| Formula | Symmetry | System | Theory | Computed energy band gap [eV] | measured |
|---|---|---|---|---|---|
| ScPb3B3 | R3m | - | TPSS | 0.0 | - |
| ordered Mg0.5Zn0.5O | #123 | (001)-plane biaxial strain: +1.5% | GW (G₀W₀@PBE) | 3.0 | Mg0.5Zn0.5O (alloy): band gap 4.5 eV (film, metastable solid solution) |